Computed values

PdAuAgSn [R-3m, rhombohedral] by DFT-PBE → density 11.94 g/cm³, mean distance to the nearest neighbour 2.864 Å, lattice constant a 4.702 Å, lattice constant c 23.10 Å, mean distance from the Sn site to its 8 nearest neighbours 2.882 Å
Ca3AsP [Pm-3m, cubic] by DFT-PBEsol → density 2.456 g/cm³, mean distance to the nearest neighbour 2.895 Å, lattice constant a 5.347 Å, mean distance from the P site to its 12 nearest neighbours 3.781 Å